Calculated properties

Within transition-state theory on rev-vdW-DF2//r2SCAN+rVV10 (no better than guessing on published processes), the initial uptake of Hf(NO3)4 with no inhibitor on uncovered W(110) vs. NH2/NH-terminated amorphous Si3N4 (4.3 and 4.3 per nm² respectively) (precursor pressure of 10 Pa) (remark: this method missed its lab check on sticking probabilities; first steps on ideal surfaces, not a film's selectivity; one patch of a glass that a learned potential made; the limits are for a further step that takes 1 s or no time; the slab has a lower form; this approach missed its lab check on selectivity; uptake on Si3N4 may be too high; uptake on W(110) may be too high) is found to have a log10 uptake-rate ratio, W(110) over Si3N4, at 150 °C (lower bound) of 0.0 and an upper limit of log10(R_W(110)/R_Si3N4) for uptake at 150 °C of 1.6.